DFT results

Task: estimate the r2SCAN result for SrH₂GeO₂BrCl (Cm).
Answer: volume 17 Å³ per atom

Q: What does rVV10 give for Cu₂TeBr₆ (R-3) (uniaxial strain ε = +1.2% along [1-100])?
A: The volume is 29 Å³ per atom.